Calculated properties

transition-state theory on rev-vdW-DF2//r2SCAN+rVV10 gives the reaction PH2C(CH3)3(g) → PHC(CH3)3* + H* (dissociative adsorption) at the two atoms of one dimer (bare Si and bare Si) on clean Si(001)-2×1 (2.36 nm² cell) (remark: r2SCAN+rVV10 missed its lab check on barriers) a log10 of the rate constant of crossing the barrier in s⁻¹ (from the adsorbed state, 400 °C) of 8.1, a log10 of the rate constant of crossing the barrier in s⁻¹ (from the adsorbed state, 600 °C) of 9.2, a log10 of the rate constant of crossing the barrier in s⁻¹ (from the adsorbed state, 800 °C) of 10.0 and a log10 of the rate constant of crossing the barrier in s⁻¹ (from the adsorbed state, 1000 °C) of 10.5.

transition-state theory on rev-vdW-DF2//r2SCAN+rVV10 gives the etch step (*O)3SiF + HF(g) + H2O(g) → (*O)2SiF2 + *OH + H2O(g) (HF breaking the Si-O back bond, with H2O as the proton's relay) on α-cristobalite SiO2(101) surface with a coverage of 4.9 F/nm² (supercell cross-section 1.63 nm²) (remark: r2SCAN+rVV10 missed its lab check on barriers; a lower path may exist) a log10 of the rate constant of crossing the barrier in s⁻¹ (from the adsorbed state, 25 °C) of -3.9, a log10 of the rate constant of crossing the barrier in s⁻¹ (from the adsorbed state, 250 °C) of 2.4 and a log10 of the rate constant of crossing the barrier in s⁻¹ (from the adsorbed state, 600 °C) of 5.7.